A15 GeMo3 (space group Pm-3n, No. 223), tantalum substitutional on germanium, 1 in 8; r²SCAN; substitution energy: 1.0 eV
Cl4Na2Sn (space group Cmmm, No. 65); HSE06; atomic volume: 28 Å3/atom
AlMn2Rh4Si (space group P4/mmm, No. 123); LDA; calculated bandgap: 0.0 eV
MoPdTiZr (space group F-43m, No. 216); SevenNet-0 (machine-learned potential); longitudinal acoustic velocity (polycrystalline average): 4.690 km s⁻¹; transverse wave speed c_T in a polycrystalline solid: 1.375 km s⁻¹; elastic-constant Debye temperature T_D: 180.5 K
AsGa5N2P2 (space group Imm2, No. 44); HSE06; calculated bandgap: 1.3 eV
Al7Co4NiPt2 (space group Pm, No. 6); SevenNet-l3i5 (machine-learned potential); transverse wave speed c_T in a polycrystalline solid: 2.404 km s⁻¹; elastic-constant Debye temperature T_D: 347.6 K
Ni3Si4Ti2(11-20) surface (space group P-3m1, No. 164), 7.6 Å film; MVS; calculated bandgap: 0.0 eV
As3La2Pd4Te (space group P-4m2, No. 115), bismuth substitutional on arsenic (4-fold site), 8.33% Bi; r²SCAN+SOC; average DOS within approximately ±0.4 eV of the Fermi level: 0.441 states/eV per atom
AlAs6B3Ga2 (space group P1, No. 1), tellurium substitutional on arsenic (site 5 of 6), 1 in 24; r²SCAN; lattice parameter along the a axis: 3.681 Å; lattice parameter b: 7.528 Å; unit-cell parameter c: 8.244 Å; mean shortest interatomic distance from the doping site: 2.349 Å; change in average atomic volume: 1.075 %
Heusler Co2MnSn, tantalum substitutional on tin, 1 in 8; SOGGA; average DOS within approximately ±0.4 eV of the Fermi level: 0.442 states/eV per atom; degree of spin polarisation around E_F: 46.39 %; total magnetic moment per cell: 41.01 μB; largest on-site spin moment: 3.349 μB
chi-Co3W, aluminum substitutional on cobalt, 1 in 18; r²SCAN+rVV10; average DOS within approximately ±0.4 eV of the Fermi level: 0.614 states/eV per atom; degree of spin polarisation around E_F: 6.83 %; total magnetic moment per cell: 8.057 μB; largest on-site spin moment: 1.010 μB
CoSiY (space group P4/nmm, No. 129), titanium substitutional on yttrium, 1 in 8; HSE06; substitution energy: 0.9 eV
Ag5Al6 (space group C2/m); GGA-PBEsol; lowest zone-center optical phonon frequency (negative if imaginary): 51.91 cm-1
HgIn2Te2 (space group P-1, No. 2); r²SCAN; lattice parameter along the a axis: 4.303 Å; lattice parameter b: 6.177 Å; unit-cell parameter c: 11.71 Å
AuNi2Sn (space group I4/mmm, No. 139), indium substitutional on tin, 1 in 8; GGA-PBEsol; substitution energy: -0.1 eV
Sr5Bi3 (space group P63/mcm), Eu substituting for Sr (14-fold site), 1 in 20; GGA-PBEsol; substitution energy: -0.1 eV
InNb8(100) surface (space group I4/mmm, No. 139), 9.8 Å film; r²SCAN; surface formation energy: 2.6 J/m2
Ca2FeO6Re (space group P2_1/c, No. 14); r²SCAN (remark: doubtful); calculated bandgap: 0.0 eV [experimental value: band gap = 0.05 eV (monoclinic double perovskite, approximate, below 150 K, photoelectron spectroscopy)]
IrMoV14 (space group P4/mmm, No. 123), neutral iridium antisite on the vanadium site (site 2 of 5), 32-atom cell, from the pure elements; r²SCAN+SOC (remark: doubtful: it includes the strain energy of another functional's geometry); formation enthalpy: -2.1 eV
ordered Ga0.8Al0.2P (space group R3m, No. 160); PET-OMat-S (machine-learned potential) (remark: without LO-TO splitting); top zone-centre optical mode: 442 cm-1
AlGeP(11-20) surface (space group P3m1, No. 156), 3.9 Å film; PET-OMAD-S+D3(BJ) (machine-learned potential); surface formation energy: 1.1 J/m2
Al2Cu4Ni(010) surface (space group Cm, No. 8), 7.1 Å film; r²SCAN; mean nearest-neighbour distance: 2.450 Å; slab thickness between the outermost nuclei: 5.519 Å; minimum interatomic distance: 2.364 Å
CoNi11Zn4C2 (space group Fmmm); optPBE-vdW (remark: doubtful: it includes the strain energy of another functional's geometry); formation energy: -0.1 eV atom⁻¹
Ga5MgO8 (space group F-43m, No. 216); SevenNet-0 (machine-learned potential); G_H: 56.04 GPa; E_VRH: 150.0 GPa; elastic tensor component C11: 205.3 GPa; elastic tensor component C12: 129.9 GPa; elastic tensor component C44: 73.08 GPa; Hill-averaged Poisson ratio: 0.339
SrTl3 (space group Pm-3m, No. 221); HSE06; calculated bandgap: 0.0 eV
NiO3Si (space group C2/c, No. 15), neutral vacancy on the oxygen sublattice (site 3 of 3), 40-atom cell, from the pure elements; HSE06; formation enthalpy: 5.6 eV
F6PdSr(11-20) surface (space group R-3m, No. 166), 10.9 Å film; TASK; ionisation energy: 8.7 eV
Sb2OSSe (space group C2/m), neutral S vacancy, 30-atom cell; B1WC; calculated largest spacing between adjacent energy levels near the Fermi level: 1.396 eV; calculated HOMO-LUMO energy gap ΔE_HL: 1.396 eV
A15 IrTi3 (space group Pm-3n, No. 223), molybdenum substitutional on iridium, 1 in 8; r²SCAN; substitution energy: 2.8 eV
K2P3 (space group Fddd), neutral K vacancy (8-fold site), 40-atom cell; LDA (remark: doubtful: the moment doesn't fit the electron count, so bands are partly filled on this k-mesh); calculated largest spacing between adjacent energy levels near the Fermi level: 0.820 eV; calculated HOMO-LUMO energy gap ΔE_HL: 0.000 eV
CaO6PdSe(11-20) surface (space group P312, No. 149), 7.5 Å film; MS-PBEl; conduction band minimum below the vacuum level: 5.5 eV
HfSn2S3Se3, sheet; LDA; ionisation energy: 6.2 eV